DFT results

* In2GaP3 (I-4m2), under an applied pressure of 1 GPa: DFT-r2SCAN change in cell volume -1.314 %
* F (I4/m), under an applied pressure of 1 GPa: r2SCAN+D3(BJ) (remark: doubtful) change in cell volume -11.27 %
* Mg2Al2S3Te2 (P-3m1), at 1.5 GPa: HSE06+D3 change in cell volume -4.175 %
* Cd3Zn3SeTe5 (P3m1), under an applied pressure of 1 GPa: DFT-HSE06 change in cell volume -2.171 %
* Sc2InGaO6 (P-3m1), at 3 GPa: DFT-HSE06 change in cell volume -1.650 %
* NbS2 (R-3m), under an applied pressure of 1.5 GPa: r2SCAN+D3(BJ) change in cell volume -3.139 %
* HgZnSe2 (P-4m2), under an applied pressure of 4.5 GPa: DFT-r2SCAN change in cell volume -6.479 %
* TiS2 (P42/mnm), under an applied pressure of 2 GPa: DFT-r2SCAN change in cell volume -2.096 %
* B2NP (P-4m2), at 6 GPa: DFT-r2SCAN change in cell volume -2.378 %
* In4GaP4As (I-4m2), under an applied pressure of 0.5 GPa: DFT-HSE06 change in cell volume -0.704 %
* RhPdZnAl (P4mm), under an applied pressure of 3 GPa: DFT-r2SCAN change in cell volume -1.567 %
* ScGaAl2N4 (P3m1), under an applied pressure of 6 GPa: DFT-r2SCAN change in cell volume -3.002 %
* La2FeZnO6 (R-3), under an applied pressure of 5 GPa: DFT-PBEsol change in cell volume -2.619 %
* Co2NiGe2 (R3m), at 12 GPa: DFT-r2SCAN change in cell volume -5.771 %
* GeSiC2 (R3m), at 20 GPa: DFT-r2SCAN change in cell volume -8.556 %
* hcp Cd, under an applied pressure of 3 GPa: DFT-r2SCAN change in cell volume -5.216 %